DFT results

K2CaGe2Te2O12 in C2/m, monoclinic / HSE06+D3 / cell volume per atom: 13.1 Å^3/atom
AgIn2Se3I in Imm2, orthorhombic, temperature: 300 / Boltzmann equation in PET-MAD, on a structure that the potential relaxed and DFT didn't / proportion of lattice thermal conductivity due to interband phonon tunnelling at 300 K (Boltzmann transport, machine-learned interatomic potential): 23 % / relative contribution of four-phonon processes to the scattering of heat-carrying modes at 300 K, from the Boltzmann transport equation with a machine-learned potential: 13 % / MFP below which phonons contribute 50% of κ_lat at 300 K (ML potential, BTE): 27.1 nm